LAK on r2SCAN geometries gives an O atom (bonded to 3 In and 1 Zn at 1.88 to 2.33 Å) in a-InGaZnO4 (cooling rate 270 K/ps) (sample 6, generated by quenching, no defect introduced) (remark: such values missed their lab check; a learned potential made the glass) a quadrupole coupling C_Q of ¹⁷O of 2.25 MHz. LAK + Boltzmann transport with a constant mean free path gives PdZrSb (No. 62) (r2SCAN-optimized geometry with lattice parameters b < a < c) (remark: not checked against measurements) a transverse orbital magnetoresistance Δρ/ρ (averaged over three axes, with field times mean free path at 100 T nm) of 3.2 %, a transverse orbital magnetoresistance Δρ/ρ (averaged over three axes, with field times mean free path at 1000 T nm) of 68 %, a longitudinal orbital magnetoresistance Δρ/ρ (averaged over three axes, with field times mean free path at 100 T nm) of 1.6 % and a longitudinal orbital magnetoresistance Δρ/ρ (averaged over three axes, with field times mean free path at 1000 T nm) of 33 %. HSE06 ΔSCF on r2SCAN+rVV10 geometries predicts that an F atom (bonded to Si of the surface; one of 3 alike) of reacted ClF3 (split into Cl (on Si) and 3 × F (on Si)) on Cl-terminated Si(100)-(2×1) (one Cl per dimer atom) (θ = 0.85 nm⁻²) (remark: other products may be lower) has a core-level F 1s binding energy (from the vacuum level of the adsorbate-free surface, calibrated to one measured line) of 691.72 eV. a collision-limit estimate on r2SCAN-D4//PBE0-D3(BJ) predicts that the gas-phase reaction Co(CO)2(NO)(NMe3) → Co(CO)2(NO) + NMe3 (remark: not checked against measurements; the program warned about an electronic state) has a log10 of an upper bound on the high-pressure rate constant in s⁻¹ (200 °C) of 5.3, a log10 of an upper bound on the high-pressure rate constant in s⁻¹ (300 °C) of 7.7 and a log10 of an upper bound on the high-pressure rate constant in s⁻¹ (400 °C) of 9.4. r²SCAN predicts that SiO2 (P3121) (α-quartz structure, in biaxial tension in (0001), equal strains in the plane, free along its normal) (remark: past the peak, where the crystal may have given way; past the first instability in r2SCAN) has a strain normal to the plane (at 40% biaxial strain) of -40.9 %. RPBE on rescaled r2SCAN geometries predicts that a free-standing 0.68 nm thick (110) film of WSi2 (I4/mmm) (3 atomic layers, with 5.6 O atoms/nm² adsorbed in an ordered layer on the top face, 300 K, current along [1-10]) (remark: not checked against measurements) has a ballistic conductance per width (Fermi level shifted by -0.2 eV) of 5.81 G₀/nm, a ballistic conductance per width (Fermi level shifted by -0.1 eV) of 6.55 G₀/nm, a ballistic conductance per width (Fermi level shifted by +0.1 eV) of 4.37 G₀/nm and a ballistic conductance per width (Fermi level shifted by +0.2 eV) of 3.63 G₀/nm. HSE06 on r2SCAN geometries predicts that an In atom (bonded to 5 O; 2.96 Å from the defect) at an O vacancy holding one H (charge +1; as H on metal; the missing O was bonded to 3 In; nearest metals In at 2.1 Å, In at 2.2 Å, In at 2.4 Å, In at 3.1 Å and In at 3.2 Å) in amorphous 4:2:3 indium-gallium-zinc oxide (remark: such values missed their lab check, which had only other elements; a learned potential made the glass; the sign means little, as η is near 1) has a quadrupole coupling C_Q of ¹¹⁵In of -226 MHz. ωB97M-V//ωB97X-D3(BJ) gives gaseous MnI(CO)5 (name: pentacarbonyliodomanganese) a root-mean-square radius of the extra electron's orbital in the relaxed anion of 2.2 Å. r2SCAN+rVV10 predicts that (benzene)(1,3-cyclohexadiene)ruthenium adsorbed on clean (0001) surface of ruthenium (1.01 nm² supercell) (remark: crowded by its periodic images; the adsorbed molecule has a nearly broken bond) has a shortest distance from the molecule's Ru to the surface's Ru of 2.24 Å, a shortest distance from the molecule's C to the surface's Ru of 2.18 Å, an elongation of the molecule's most stretched Ru-C bond on adsorption of 113 % and a net Bader charge of the adsorbed molecule of -0.78 e. PBE0-D3(BJ) gives gaseous IrCp(CO)(N2) a dipole moment of 3.47 D, a HOMO energy of -5.66 eV, a calculated HOMO-LUMO gap of 4.90 eV, a zero-point energy of 267.0 kJ/mol, a standard entropy at 298 K of 413 J/(mol K) and a harmonic wavenumber of the strongest infrared band of 2087 cm-1. r2SCAN molecular dynamics gives one impact of a neutral 75 eV Ar atom on uncovered (-111) face of HfO2 in the monoclinic phase (incident along the normal, aimed at a point 0.1 Å from the highest Hf atom, on a line that passes 1.69 Å from O at the top and 0.10 Å from Hf 0.9 Å below the top, slab at 0 K, depths below the host's highest atom, negative above it) (remark: the pseudopotentials make the closest collision's repulsion too high; one trajectory, not a mean) a depth of the projectile (at 0.7 fs) of -3.52 Å, a depth of the projectile (at 4.1 fs) of -2.87 Å, a depth of the projectile (at 7.5 fs) of -2.22 Å, a depth of the projectile (at 10.9 fs) of -1.57 Å, a depth of the projectile (at 14.4 fs) of -0.92 Å and a depth of the projectile (at 19.3 fs) of -0.30 Å. LAK on r2SCAN geometries predicts that an O atom (bonded to 3 In and 1 Zn; 2.81 Å from the defect) at an O vacancy holding two H (charge +2; as one H on metal and a hydroxyl; the missing O was bonded to 2 In and 2 Zn; nearest metals Zn at 1.9 Å, In at 2.2 Å, In at 2.2 Å, Zn at 2.6 Å and Zn at 3.5 Å) in amorphous In-Ga-Zn oxide (In:Ga:Zn = 2:1:1) (remark: such values missed their lab check; a learned potential made the glass) has a quadrupole coupling C_Q of ¹⁷O of -1.16 MHz.